Calculated properties

lead platinum neptunium oxide (PbPtNpO<sub>6</sub>) (space group P-31c, No. 163)
functional: r2SCAN shifted to the HSE06 gap
zero-frequency electronic refractive index: 2.44
high-frequency dielectric constant ε<sub>∞</sub>: 5.93
n(589 nm): 2.61
Δn (long-wavelength limit): 0.162
Δn at 589 nm: 0.197
Abbe's number: 9.1